* RuSi (Pm-3m), decohesion between adjacent (100) planes, cut between atomic planes 1.46 Å apart, with Ru outermost on one side and Si on the other: r2SCAN (remark: r2SCAN probably overstates the clean faces' magnetism) maximum local magnetic moment at large rigid separation 0.13 μ_B
* surface decomposition of SiBr2I* to SiBr2* + I* on the Si termination of tetragonal-phase MoSi2(112): harmonic transition-state theory on optB88-vdW//rev-vdW-DF2 (remark: the same calculation in rev-vdW-DF2 missed its lab check on barriers; the saddle is mainly another motion than the bond's breaking) 200 °C forward rate constant, log10(k/s⁻¹) 10.4, 300 °C forward rate constant, log10(k/s⁻¹) 10.7, 400 °C forward rate constant, log10(k/s⁻¹) 10.9, common logarithm of the rate constant of the back reaction in s⁻¹ per site, at 300 °C and unit coverages 7.4
* the gas-phase reaction ZrCp2Me2 → ZrCp2Me + Me: PBE0-D3(BJ) interatomic distance from zirconium to the carbon atom of the leaving ligand in the reactant 2.269 Å, total Mayer-Wiberg bond order to the leaving ligand 0.82, compliance-based force constant of the bond that breaks 160 N/m, Bader charge of the leaving ligand in the reactant -0.55 e, vertical electronic dissociation energy (unrelaxed fragments) 323 kJ mol⁻¹
* extra Mo atom in amorphous SiO2 with one OH group per six Si, charge +1, Fermi level at mid-gap, mean over cells' lowest sites: r2SCAN (remark: not checked against measurements; the glass is a bond-switching model; the glass settled further in some cells) formation energy with μ_Mo = E(bulk Mo) 2.65 eV, solution energy (atomic Mo reference) -2.97 eV
* ligand exchange [Ti(OH)4(H2O)2] + HSO4⁻ + H⁺ → [TiO(SO4)(H2O)4] + H2O in water, ligand, in any protonation state: sulfate: DLPNO-CCSD(T)/CBS//B3LYP-D4 plus ωB97M-V/SMD solvation with no outer waters and a literature proton hydration energy (remark: not checked against measurements, and ωB97M-V/SMD's mean absolute error on binding constants is 8.1 log units) log10(Keq) at T = 25 °C 16.0
* amorphous indium gallium zinc oxide with an atomic ratio of In:Ga:Zn = 1:2:1, O atom (bonded to 1 In, 2 Ga and 1 Zn at 1.91 to 2.14 Å), defect-free, quenched sample 4: r2SCAN with semicore states (remark: such values missed their lab check; a learned potential made the glass) ¹⁷O QCC (C_Q) -2.72 MHz
* amorphous SiO2 with a surface Si-CH3 density of 4.1 nm⁻², etch step (*O)3Si(CH3) + HF(g) + HF(g) → (*O)3SiF + CH4(g) + HF(g) (HF replacing CH3, with a second HF as the proton's relay), at the Si that starts bonded to O at 1.61, O at 1.64, O at 1.66 and C at 1.84 Å, whose 1.84 Å bond breaks, 1.45 nm² cell: r2SCAN+rVV10 (remark: may include the release of crowding strain; one patch of a glass that a learned potential made; one site of one small amorphous model) ZPE contribution to the overall reaction energy (reactants and products both separated) 0.04 eV
* sp²-bonded amorphous BN with a single In interstitial, charge +1, mean over cells: DD-PBE0 on r2SCAN geometries (remark: not checked against measurements; the glass is a bond-switching model) Em for migration 10 Å away from the lowest-energy site 3.81 eV